Simulation summary

[DFT (r2SCAN)] BiSeBr, S substituting for Se in a sheet, 1/12 substitution (remark: doubtful): ionization potential (IP) = 6.48 eV
[HSE12] RaPo(110) surface [Fm-3m, cubic], film thickness 12.9 Å: ionization potential (IP) = 4.19 eV
[rVV10] ZrSnS4 [Cm, monoclinic], isolated sheet, 1-layer: ionization potential (IP) = 6.72 eV
[HISS] Na2CdSiSe4(100) surface [I-42m, tetragonal], film thickness 11.2 Å: ionization potential (IP) = 6.81 eV
[LDA+U+SOC] GdO2(010) surface [C2/m, monoclinic], film thickness 3.9 Å: ionization potential (IP) = 4.93 eV
[DFT (r2SCAN)] Ga3Al2P5(100) surface [C2, monoclinic], film thickness 17.2 Å: ionization potential (IP) = 5.09 eV
[hybrid DFT (HSE06)] AgInTe2(010) surface [Pna2_1, orthorhombic], film thickness 4.5 Å: ionization potential (IP) = 5.96 eV
[DFT (LDA)] Sn2SSe3 [R-3m, rhombohedral], isolated sheet, 1-layer: ionization potential (IP) = 6.18 eV
[hybrid DFT (HSE06)] Ge6SnSe8, sheet: ionization potential (IP) = 5.79 eV
[DFT (LDA)] WMoS3Se [P2/m], sheet, 1 layer (remark: doubtful): ionization potential (IP) = 5.50 eV
[DFT (PBEsol)] GeSb2Se2Te2 [R-3m], (10-11) surface, 10.6 Å film: ionization potential (IP) = 4.51 eV
[HSEsol] BaCrO4 [Pnma], (100) surface, 4.5 Å film: ionization potential (IP) = 7.80 eV